DFT results

Q: What does DD-PBE0 on HSE06 geometries give for Tc on Al's site in α-Al2O3 (R-3c) (charge +2, spin 1, about C1 symmetry, nucleus: Al with 6 O at 1.81 to 2.04 Å, 2.89 Å from the atom with the most spin)?
A: The ²⁷Al C_Q is -3.42 MHz and the net spin within the atom's Voronoi cell is 0.003 electrons.

Q: What does r2SCAN on HSE06 geometries give for Si on Al's site next to Zr on Al's site in wurtzite AlN (P63mc) (charge +1, spin 1/2, about C1 symmetry, nucleus: Al with 4 N at 1.88 to 1.90 Å, 3.28 Å from the atom with the most spin)?
A: The ²⁷Al C_Q is -1.71 MHz and the net spin within the atom's Voronoi cell is 0.009 electrons.